Simulation summary

According to DFT (LDA), Ru3RhCo2Al6 in Cmmm has a density of states N(E) averaged over approximately E_F ± 0.4 eV of 0.629 states/eV per atom.
According to PET-OMat-S (machine-learned potential), CoCuAs4 in P-1 has a Hill-averaged shear modulus G_H of 38.18 GPa and an isotropic Young's modulus in the Voigt–Reuss–Hill (VRH) scheme of 100.4 GPa.